Calculated properties

formula; system; functional; remark; result
O-vacancy defect in low-density a-InGaZnO4 (4.75 g cm⁻³); 168-atom supercell, sample 6; HSE06 (relaxed in HSE06) + transition-state theory with r2SCAN prefactors; "a learned potential made the glass; not checked against measurements"; "log10 of the defect's diffusivity in cm²/s (charge +2, at 100 °C) -24.5; log10 of the defect's diffusivity in cm²/s (charge +2, at 200 °C) -19.3; log10 of the defect's diffusivity in cm²/s (charge +2, at 300 °C) -15.9; log10 of the defect's diffusivity in cm²/s (charge +2, at 400 °C) -13.6"
a-In-Zn-O (In:Zn = 1:2) containing an H_i defect; 156-atom supercell, sample 6; HISS + transition-state theory with r2SCAN prefactors; "a learned potential made the glass; the activation energy is too high, to judge by measurements; the highest saddle's energy is only estimated"; "log10 of the defect's diffusivity in cm²/s (charge +1, at 100 °C) -18.1; log10 of the defect's diffusivity in cm²/s (charge +1, at 200 °C) -14.5; log10 of the defect's diffusivity in cm²/s (charge +1, at 300 °C) -12.0; log10 of the defect's diffusivity in cm²/s (charge +1, at 400 °C) -10.3"
V_O in amorphous Ga-Zn-O (Ga:Zn = 1:5 at. ratio); averaged across samples; HSE06 + transition-state theory with r2SCAN prefactors; "a learned potential made the glass; not checked against measurements"; "log10 of the defect's diffusivity in cm²/s (charge +2, at 100 °C) -21.9; log10 of the defect's diffusivity in cm²/s (charge +2, at 200 °C) -17.6; log10 of the defect's diffusivity in cm²/s (charge +2, at 300 °C) -14.7; log10 of the defect's diffusivity in cm²/s (charge +2, at 400 °C) -12.8"
an O vacancy in amorphous In-Ga-Zn oxide (In:Ga:Zn = 3:1:1); 168-atom sample no. 4; HSE06 + transition-state theory with r2SCAN prefactors; "a learned potential made the glass; not checked against measurements; the highest saddle's energy is only estimated"; "log10 of the defect's diffusivity in cm²/s (charge +2, at 100 °C) -17.9; log10 of the defect's diffusivity in cm²/s (charge +2, at 200 °C) -14.4; log10 of the defect's diffusivity in cm²/s (charge +2, at 300 °C) -12.2; log10 of the defect's diffusivity in cm²/s (charge +2, at 400 °C) -10.7"